Computed values

According to PET-OMat-S (machine-learned potential), tetragonal Ag<sub>2</sub>CoSiTe<sub>4</sub> (I-4) (remark: not the ground state) has an elastic constant C<sub>44</sub> of 17.92 GPa, a Poisson's ratio (Voigt–Reuss–Hill average) of 0.367, an isotropic aggregate V<sub>P</sub> of 3.299 km/s, a transverse sound velocity v<sub>t</sub> of the polycrystalline aggregate of 1.514 km/s and a Debye temperature from elastic constants of 164.1 K.
At the PBEsol level, GdKSe2 (R-3m) (on the lattice of GdTlSe2) shows an elastic constant C<sub>44</sub> of 25.14 GPa, a highest spin magnetic moment among all atomic sites of 6.776 μ_B, a Poisson's ratio (Voigt–Reuss–Hill average) of 0.250, an isotropic aggregate V<sub>P</sub> of 3.748 km/s, a transverse sound velocity v<sub>t</sub> of the polycrystalline aggregate of 2.164 km/s and a Debye temperature from elastic constants of 234.7 K.
At the SevenNet-l3i5 (machine-learned potential) level, trigonal SrHfTeO<sub>6</sub> (P312) shows an elastic constant C<sub>44</sub> of 33.54 GPa, a Poisson's ratio (Voigt–Reuss–Hill average) of 0.294, an isotropic aggregate V<sub>P</sub> of 4.849 km/s, a transverse sound velocity v<sub>t</sub> of the polycrystalline aggregate of 2.617 km/s and a Debye temperature from elastic constants of 351.2 K.
At the PET-OMat-S (machine-learned potential) level, tetragonal Cd<sub>2</sub>InVAs<sub>4</sub> (I-4) shows an elastic constant C<sub>44</sub> of 13.06 GPa, a Poisson's ratio (Voigt–Reuss–Hill average) of 0.390, an isotropic aggregate V<sub>P</sub> of 3.558 km/s, a transverse sound velocity v<sub>t</sub> of the polycrystalline aggregate of 1.512 km/s and a Debye temperature from elastic constants of 168.9 K.